{"compound": "pristine Ru(0001)", "system": "reaction Si(OH)(OtBu)3 → Si(OH)(OtBu)2* + OtBu* (Si(OH)(OtBu)3 = tris(tert-butoxy)(hydroxy)silane), 1.01 nm² cell, gas at 10 Pa", "method": "transition-state theory on rev-vdW-DF2//r²SCAN+rVV10", "remark": "this method missed its lab check on sticking probabilities; crowded by its periodic images; the product can fall back, so it assumes a further step that takes 1 s", "log₁₀ of the net reaction rate per surface site (s⁻¹) at 150 °C, side reactions ignored": 4.2, "log₁₀ of the net reaction rate per surface site (s⁻¹) at 250 °C, side reactions ignored": 3.8, "log₁₀ of the net reaction rate per surface site (s⁻¹) at 350 °C, side reactions ignored": 0.9, "log₁₀ of the net reaction rate per surface site (s⁻¹) at 450 °C, side reactions ignored": -1.4}
{"compound": "NH2/NH-terminated amorphous Si3N4 (4.3 NH2/nm², 4.3 NH/nm²)", "system": "reaction [CHO2]* + Hf(NMe2)4 → NMe2* + [CHO2]Hf(NMe2)3 (Hf(NMe2)4 = tetrakis(dimethylamido)hafnium) at a full inhibitor layer of HCOOH (bound by HCOOH + NH2* → CHO2* + NH3; 4.3 per nm²), 1.16 nm² cell, gas at 10 Pa", "method": "transition-state theory on ωB97M-V//r²SCAN+rVV10", "remark": "not checked against measurements; an unconfirmed saddle; its edge-sharing tetrahedra may be unusually reactive; one patch of a glass that a learned potential made; other bonds change too; the slab has a lower form; with estimated vibrations", "log₁₀ of the net reaction rate per surface site (s⁻¹) at 150 °C, side reactions ignored": -2.4, "log₁₀ of the net reaction rate per surface site (s⁻¹) at 250 °C, side reactions ignored": -3.0, "log₁₀ of the net reaction rate per surface site (s⁻¹) at 350 °C, side reactions ignored": -3.3}
{"compound": "amorphous SiO2 with 4.1 OH per nm²", "system": "reaction O-[C3H9Si]* + MoOF4 → O-MoOF3* + [C3H9Si]F at a full inhibitor layer of (dimethylamino)trimethylsilane (bound by SiMe3(NMe2) + H* → SiC3H9* + C2H7N; 2.8 per nm²), 1.45 nm² cell, gas at 10 Pa", "method": "transition-state theory on r²SCAN+rVV10", "remark": "not checked against measurements; an unconfirmed saddle; one patch of a glass that a learned potential made; the separated products may be too high; the slab has a lower form; with estimated vibrations", "log₁₀ of the net reaction rate per surface site (s⁻¹) at 250 °C, side reactions ignored": -7.0, "log₁₀ of the net reaction rate per surface site (s⁻¹) at 400 °C, side reactions ignored": -5.6, "log₁₀ of the net reaction rate per surface site (s⁻¹) at 550 °C, side reactions ignored": -4.7}
{"compound": "bare W(110)", "system": "reaction Hf(OtBu)4 → C16H35HfO4* + H* (by C-H scission; Hf(OtBu)4 = tetrakis(tert-butoxo)hafnium) at a full inhibitor layer of acetic acid (bound by AcOH → C2H3O2* + ½ H2; 7.4 per nm²), less one molecule per cell,, 1.48 nm² cell, gas at 10 Pa", "method": "transition-state theory on r²SCAN+rVV10", "remark": "not checked against measurements; a higher saddle may lie on the way; assumes that the H is carried off; with estimated vibrations", "log₁₀ of the net reaction rate per surface site (s⁻¹) at 150 °C, side reactions ignored": -34.4, "log₁₀ of the net reaction rate per surface site (s⁻¹) at 250 °C, side reactions ignored": -29.3, "log₁₀ of the net reaction rate per surface site (s⁻¹) at 350 °C, side reactions ignored": -25.8}